Calculated properties

Q: What does r2SCAN+rVV10 give for C5H3BrO2 (Pna21, No. 33)?
A: The electron effective mass is 3.70 mₑ.

Q: What does r²SCAN give for Mo4TbNa5O16 (I41/a, No. 88)?
A: The electron effective mass is 4.70 mₑ.

Task: estimate the r2SCAN+rVV10 result for C34H20F4O2 (P-1, No. 2).
Answer: electron effective mass 4.80 mₑ

Q: What does r2SCAN+rVV10 give for Pa2CrNa2Se6 (P-1, No. 2)?
A: The electron effective mass is 7.90 mₑ.